compound	space group	system	method	remark	result
Cu-Al compound Cu8Al	I4/mmm, tetragonal	(100) face, film 7.6 angstroms in thickness	DFT-PBEsol	doubtful	DOS near EF (about ±0.2 eV) 0.290 states/eV per atom
Ag-Zn-Al compound Ag3Zn3Al	P6_3/m, hexagonal	(0001) face, film 8.9 angstroms in thickness	DFT-HSE06	doubtful	DOS near EF (about ±0.2 eV) 0.255 states/eV per atom
Co-Ni-Cu compound CoNiCu3	-	thin (11-20)-oriented layer, roughly 7 Å in thickness, outermost Co sites occupied by Ir	DFT-PBEsol	-	DOS near EF (about ±0.2 eV) 0.870 states/eV per atom; spin polarization around the Fermi energy -39.95 %; maximum atom-resolved spin moment 1.730 μ_B
Ti2Nb2C3 (titanium niobium carbide)	C2/m, monoclinic	(001) face, film 10.5 angstroms in thickness	DFT-HSE06	-	DOS near EF (about ±0.2 eV) 0.450 states/eV per atom
Sc3TeSe(010) surface	P2_1/m, monoclinic	film 7.8 angstroms in thickness	DFT (LDA)	-	DOS near EF (about ±0.2 eV) 1.181 states/eV per atom
Sr-Rh compound SrRh2	P6_3/mmc, hexagonal	(10-10) face, film 14.0 angstroms in thickness	DFT (LDA)	-	DOS near EF (about ±0.2 eV) 1.174 states/eV per atom
LaPtGe3 (lanthanum platinum germanide)	P2/m, monoclinic	(100) face, film 4.2 angstroms in thickness	DFT-r2SCAN	-	DOS near EF (about ±0.2 eV) 0.551 states/eV per atom
PoSe3(001) surface	Im-3m, cubic	film 11.7 angstroms in thickness	DFT-PBEsol	doubtful	DOS near EF (about ±0.2 eV) 0.530 states/eV per atom
Ba-Pt-Al compound Ba2Pt2Al	R-3m, rhombohedral	(11-20) face, film 8.7 angstroms in thickness	r²SCAN+D3(BJ)	-	DOS near EF (about ±0.2 eV) 0.693 states/eV per atom
ThCd2	P6/mmm	(11-20) surface, 5.0 Å film	r²SCAN+D3(BJ)-ATM	doubtful	DOS near EF (about ±0.2 eV) 1.065 states/eV per atom
CaCuP2 (calcium copper phosphide)	Cmcm, orthorhombic	(001) face, film 12.8 angstroms in thickness	TM	doubtful: the cells may differ in a second way, such as a distortion that only some of them made, so their differences needn't come from the stated change	DOS near EF (about ±0.2 eV) 0.193 states/eV per atom
Dy-Ag-In compound DyAg2In	Fm-3m, cubic	-	DFT-HSE06	-	DOS near EF (about ±0.2 eV) 1.875 states/eV per atom; spin polarization around the Fermi energy -86.40 %; maximum atom-resolved spin moment 4.981 μ_B